Calculated properties

DFT-r2SCAN predicts that tetragonal Ca2Zn [I4/mmm, no. 139] has a width of hyperbolic range of 0.00 eV and a mean interband ε2 from 800 to 2500 nm of 23. DFT-r2SCAN predicts that tetragonal Ba2AuIn4Ge3 [P-4m2, no. 115] has a width of hyperbolic range of 0.00 eV and a mean interband ε2 from 800 to 2500 nm of 37. DFT-r2SCAN gives monoclinic Sc2Rh2Ga3Ge [Cm, no. 8] a width of hyperbolic range of 0.00 eV and a mean interband ε2 from 800 to 2500 nm of 27. DFT-r2SCAN gives La2Cu [Cmcm] a width of hyperbolic range of 0.00 eV and a mean interband ε2 from 800 to 2500 nm of 46.